When the asymmetric 45.0° grain boundary (4 -4 1)/(-1 -14 10) (Σ99) in fcc Ir is calculated with r2SCAN + Landauer transport (remark: this method missed its lab check), the resistance-area product is 0.690 fΩ m², the mean reflection coefficient for electrons arriving from the (4 -4 1) grain is 58.1 %, the mean reflection coefficient for electrons arriving from the (-1 -14 10) grain is 58.4 % and the Landauer–Büttiker conductance per unit area is 0.8443 ×10¹⁵ S/m².
When the reaction O-H* + GaMe3 → O-GaMe2* + CH4 (first ligand exchange) on hydroxylated monoclinic HfO2(001), with 7.6 bridging OH per nm² (calculated in a cell of 1.06 square nanometers) is calculated with r2SCAN+rVV10, the new Ga-O bond length in the product is 1.95 Å.
When a substitutional Zn atom in Si (charge 0, spin 1, about C3v symmetry, nucleus: Si with 4 Si at 2.34 to 2.36 Å, 3.81 Å from the atom with the most spin, mean of 3 alike) is calculated with r2SCAN on HSE06 geometries (remark: the ground state is unsure; sensitive to the k-mesh; the isotropic part lacks core polarization), the Si-29 contact hyperfine constant is -3.34 MHz and the A$_{dip}$(²⁹Si) (A∥ = A$_{iso}$ + 2A_dip) is -1.27 MHz.
When an Al-for-Zn substitution in ZnSe (charge +1, Td symmetry, local vibrational mode: the only one, 3-fold degenerate) is calculated with RPBE at r2SCAN's lattice, the harmonic vibrational frequency (64-site supercell, single k-point) is 354 cm^-1.